First-principles data

FeSe, sheet, +1.5% in-plane biaxial strain / DFT-PBE (remark: doubtful) / calculated E_gap 0.00 eV
GeSb2Se2Te2, sheet / hybrid DFT (HSE06) (remark: doubtful: the step to a band edge, which was taken from another method's bands, may not hold here) / electron affinity (EA) 4.55 eV
ordered GaP0.5As0.5 in P3m1, (0001)-plane biaxial strain: +3% / DFT-PBEsol / a-axis length 4.026 angstrom / c lattice constant 6.380 angstrom / crystallographic density Dx 4.550 g/cc / average nearest-neighbor distance 2.410 angstrom / shortest As–neighbor distance in the first coordination shell 2.463 angstrom / first-shell As bond distance (max.) 2.465 angstrom
Sc2In2Al3N7 in R3m, (0001)-plane biaxial strain: +3% / SevenNet-0 (machine-learned potential) / strain energy 22.63 meV atom⁻¹ / average in-plane stress (tensile positive) 10.90 GPa